HSE gives the (11-20) surface of SrRuAlO6 (P312) (10.0 Å film) (remark: doubtful: it includes the strain energy of another functional's geometry) a specific surface energy of 0.5 J m-2. r²SCAN gives a (11-20)-oriented SrIn2P2 surface (R-3m, rhombohedral) (8.2 Å film) a specific surface energy of 0.8 J m-2.